Calculated properties

Ti₂AlN (No. 194), migration of the iron interstitial; optB86b-vdW on r2SCAN geometries (remark: not checked against measurements); activation energy for migration within the (001) plane: 0.37 eV; upper bound on the 3D migration barrier: 4.75 eV; highest saddle-point energy along the Fe diffusion path relative to bulk Fe: 2.22 eV
aqueous reaction H6F2O4Si4 (SMILES F[Si]1(F)O[SiH2]O[SiH2]O[SiH2]O1) + H3PO4 → SiF2(OP(O)(OH)2)(OSiH2OSiH2OSiH2OH), undissociated molecules at 1 mol/L in pure water, no explicit solvent; ωB97M-V/C-PCM//B3LYP-D4 (remark: checked against only a few measurements); change in Gibbs energy on reaction at 25 °C: 38.2 kJ mol⁻¹
amorphous In-Zn oxide (In:Zn = 1:2), O atom (neighbours Zn at 1.93 Å (which has 4 O), Zn at 1.96 Å (4 O), In at 2.16 Å (6 O), Zn at 2.28 Å (5 O); 3.98 Å from the defect) at an O vacancy (charge 0; the missing O was bonded to 1 In and 3 Zn; nearest metals Zn at 1.5 Å, Zn at 1.7 Å, Zn at 1.8 Å, In at 2.8 Å and In at 2.9 Å), 1 eV broadening, energy scale calibrated to ZnO's measured peak; r2SCAN with half a core hole (remark: such values missed their lab check; a learned potential made the glass); O K-edge XANES onset energy at σ = 0.25 Mb: 531.62 eV; centre of gravity of the oxygen K-edge X-ray absorption spectrum over 528–548 eV: 538.56 eV; 1st peak energy in O K-XANES (of 2 peaks): 534.9 eV; absorption peak position E_peak at the O K edge (peak 2 of 2): 537.1 eV
gas-phase ligand exchange between Pt(acac)2 and SiH₂Cl₂ yielding PtH(acac) and SiHCl₂OC(CH₃)(CHC(CH₃)(O)), acac: acetylacetonate; r2SCAN-D4//ωB97X-D3(BJ) (remark: not checked against measurements); ΔH_r(T = 298 K): 107.0 kJ mol⁻¹
pristine Ru(0001), Cl atom (bonded to P) of intact adsorbed PCl3, coverage 0.99 per nm²; r2SCAN on r2SCAN+rVV10 geometries (remark: at best metastable, as a reacted form is lower); Cl Bader charge (ground state): -0.52 e; atoms-in-molecules (AIM) charge on Cl with the core vacancy present and its charge counted: 0.03 e; screening electrons gained by the adsorbate with the core hole (Bader count, which overstates charge transfer): 0.83
ZB GaN containing 2.08% lithium and 4.17% silicon (cation basis), stress-free, one quasi-random Ga45Si2LiN48 cell; r2SCAN+rVV10; volume per cation site: 22.42 Å^3
4H-SiC (P63mc), Mg on Si's site next to interstitial C, 4H polytype, charge +1, Cs symmetry, local vibrational mode: the 8th highest of 8, in a phonon gap; DFT (r2SCAN) (remark: its lab check passed, but had no case like this); harm. freq.: 643 1/cm
decomposition of Al(C₂H₅)₃* to Al(C₂H₅)₂* + C₂H₅* on acac-covered Al/Ni-terminated NiAl(110) at 1.2 acac/nm², 1.64 nm² cell, acac: acetylacetonate; RPBE//rev-vdW-DF2 (remark: the clean surface's cell may differ in width); coverage-induced shift of the transition-state energy from its clean-surface value, both relative to the gas phase: 0.38 eV
coherently strained Si₀.₅Ge₀.₅ on (001) silicon, Ge atom (bonded to 1 Si at 2.42 Å and 2 Ge at 2.48 to 2.49 Å; 2.0 Å from the defect's centre; 6.1 Å into the Si0.5Ge0.5 from the interface) at a Si vacancy (charge -2; 4.9 Å into the Si0.5Ge0.5 from the interface) in a stack; hybrid DFT (HSE06) (remark: one small model of the interface); q_IAO(Ge) in the ground state: -0.20 e
amorphous form of In₂O₃, In atom (bonded to 6 O; 3.60 Å from the defect) at an O vacancy holding one H (charge +1; as H on metal; the missing O was bonded to 4 In; nearest metals In at 1.9 Å, In at 2.2 Å, In at 2.2 Å, In at 2.7 Å and In at 3.4 Å); HSE06 on r2SCAN geometries (remark: such values missed their lab check, which had only other elements; a learned potential made the glass); ¹¹⁵In nuclear quadrupole coupling constant (C_Q): 316 MHz
SiO2 on Si(001) under 1.5% biaxial compression, Si vacancy (charge -1; spin moment 1 μB; 2.1 Å into the Si from the interface; nearest its centre are Si at 1.5 Å, Si at 2.1 Å and Si at 2.1 Å) in a stack; PBEsol on HSE06 geometries (remark: atoms' shifts narrowly missed their lab check; one small model of the interface); defect-induced Si 2p core-level binding-energy shift without final-state effects, for an individual atom 3.2 Å from the defect centre: -0.13 eV; defect-induced chemical shift of the silicon 2p binding energy (initial state, one atom, lower-valued of 2 environments at 3.5 Å from the defect centre): -0.30 eV; initial-state ΔBE(Si 2p) due to the defect (single atom, higher ΔBE of 2 site types 3.5 Å from defect center): -0.14 eV; defect-induced ΔE_B(Si 2p) (initial state, averaged over 2 atoms 3.7 Å from the defect center): -0.28 eV; defect-induced chemical shift of the silicon 2p binding energy (initial state, one atom, lower-valued of 2 environments at 3.9 Å from the defect centre): -0.50 eV; initial-state ΔBE(Si 2p) due to the defect (single atom, higher ΔBE of 2 site types 3.9 Å from defect center): -0.35 eV
the reaction Ir(CH2CHCH2)(CO)3* → Ir(CH2CHCH2)(CO)2* + CO* on Ir(211) precovered with 7.7 NH per nm², 1.82 nm² cell; harmonic transition-state theory on r2SCAN+rVV10//rev-vdW-DF2 (remark: the same calculation in rev-vdW-DF2 missed its lab check on clean surfaces' barriers; may be too fast, as any rise to the separated fragments isn't counted); log10 of the reactive sticking coefficient at 300 °C, neglecting site blocking by the layer: 0.0
amorphous In-Ga-Zn oxide (In:Ga:Zn = 10:1:1), Zn atom (bonded to 4 O; 2.83 Å from the defect) at an O vacancy with one H 2.7 Å away (charge -1; as H on metal; the missing O was bonded to 3 In; the metals nearest to the vacant site are Ga at 1.6 Å, In at 2.1 Å, In at 2.1 Å, In at 2.2 Å and In at 3.9 Å); DFT (r2SCAN) (remark: such values missed their lab check; a learned potential made the glass; it may ionize in a larger cell; metals trap two of the electrons, and in HSE06 such forms are almost never as stable as charge +1); ⁶⁷Zn C_Q: 22.5 MHz; quadrupolar asymmetry parameter η_Q: 0.20
(Na, Nb) co-substituted perovskite SrTiO₃ (2 Na on Sr sites and 2 Nb on Ti sites per 8 formula units), one quasi-random cell, stress-free, space group P1, pseudocubic axes a ≤ b ≤ c; PBEsol on r2SCAN+rVV10 geometries (remark: this method missed its lab check; functionals give different space groups); ε_∞,aa: 6.04; optical dielectric constant along the b axis: 5.83; ε_∞ along c: 5.99
isolated nickel adatom on an unsupported 2H-WTe₂ monolayer; dielectric-dependent range-separated hybrid r2SCAN; charge state with the lowest formation energy at midgap E_F: 0.00 e; one and only stable charge state: 0.00 e
β-Ga2O3 (C2/m), Fe on Ga's site next to Hf on Ga's site, charge +1, spin 5/2, on the Ga site with 6 O at a mean 2.00 Å and the Ga site with 6 O at a mean 2.00 Å, about C1 symmetry, nucleus: O with 3 Ga at 1.87 to 2.09 Å and 1 Fe at 2.05 Å, 2.05 Å from the atom with the most spin; hybrid DFT (HSE06); ¹⁷O hyperfine coupling (A_xx + A_yy + A_zz)/3: -10.6 MHz; anisotropic part b of the ¹⁷O hyperfine interaction (A∥ = a_iso + 2b): -2.90 MHz; ¹⁷O quadrupole coupling constant: -2.55 MHz; electric field gradient asymmetry parameter: 0.29; site spin magnetisation (Voronoi-cell integration): 0.090 electrons; atomic s spin population ρ_s (PAW sphere): 0.006 electrons
InP (F-43m), In vacancy at the P core of the 90° Shockley partial, Burgers vector 1/6⟨112⟩, line along ⟨110⟩, glide plane (111), core structure: glide set, with the double-period reconstruction, one defect per 16.7 Å of line; DFT (r2SCAN) (remark: a neighbour fills the vacancy at the core or in the bulk); distance of the lowest-energy site from the dislocation core centre, charge state -1: 0.8 Å
lone scandium atom on a free-standing one-layer 1T-HfSe₂ membrane with two Se vacancies, one in each face and as near each other as possible; rev-vdW-DF2 on r2SCAN+rVV10 geometries (remark: the same calculation in r2SCAN+rVV10 missed its lab check; may not be converged; the empty opening is metastable); energy at the penetration transition state, referenced to the free atom: -3.02 eV; energy relative to an adatom on the pristine sheet at the transition state for passing through: 1.13 eV
LiRh₃ (No. 44); PBEsol + Boltzmann transport (remark: the same calculation in r2SCAN missed its lab check); ρ_a(673 K), phonon-limited: 18.0 μΩ·cm; ρ_b(673 K), phonon-limited: 44.8 μΩ·cm; ρ_c(673 K), phonon-limited: 28.5 μΩ·cm; direction-averaged phonon-limited resistivity at 673 K: 26.6 μΩ·cm
InGaAs2, recoiling Ga atom, CuAu-ordered zinc blende structure, bonded to 4 As, 144-atom cell at 0 K, kicked along [-0.61 -1 0.69], 12° from pointing at a bonded neighbour, on a line that passes 0.5 Å from the As atom 2.4 Å ahead, one trajectory after a recoil of 15.7 eV; RPBE on r2SCAN geometries (remark: not checked against measurements); max. PE over trajectory frames (perfect lattice taken as zero): 11.77 eV
chd adsorbed on Rh(111) precovered with 11.9 H per nm², 1.01 nm² cell, chd: 1,3-cyclohexadiene; rev-vdW-DF2; shortest interfacial C–Rh bond, adsorbate C to surface Rh: 2.14 Å; longest C-C bond length in the adsorbate: 1.53 Å
amorphous Ga-Zn oxide (Ga:Zn = 1:2), O atom (bonded to 1 Ga and 3 Zn; 3.75 Å from the defect) at interstitial H (charge -1; as a hydroxyl; nearest metals Zn at 2.5 Å, Zn at 2.6 Å, Ga at 2.7 Å, Zn at 2.7 Å and Ga at 2.7 Å); HSE06 on r2SCAN geometries (remark: such values missed their lab check; a learned potential made the glass; metals trap two of the electrons, and in HSE06 such forms are almost never as stable as charge +1; includes a lasting rearrangement of the glass); ¹⁷O QCC (C_Q): 1.13 MHz
monoclinic zirconia, technetium replacing zirconium (Tc_Zr), net spin 2 μB at charge -3 and 1 μB at charge -4, in a metastable form at charge -3; DFT (r2SCAN) (remark: one charge is never the lowest (negative U); one vibration describes it poorly; the host also self-traps holes; such values missed their lab check); 0 K emission peak width (FWHM) for capture of a VBM hole by the -4 charge state: 0.39 eV
gaseous Zn(OMe)2, name: dimethoxozinc; G0W0@ωB97X-D3(BJ)//ωB97X-D3(BJ) (remark: not checked against measurements); negative of the energy of occupied level 14 relative to vacuum, counted from the highest, degenerate levels grouped: 30.0 eV